{"formula": "elementary step *RuO(Me-amd) → *Ru(Me-amd) + *O over Ru(0001)", "case": "Me-amd: N,N'-dimethylacetamidinate", "xc": "rev-vdW-DF2", "Ru-O distance in the transition state (breaking bond) [Å]": 2.59, "magnitude of the transition state's imaginary frequency (rigid slab) [cm-1]": 170, "net Bader charge on the adsorbate in the transition state [e]": -1.20, "zero-point correction to the forward barrier [eV]": -0.04}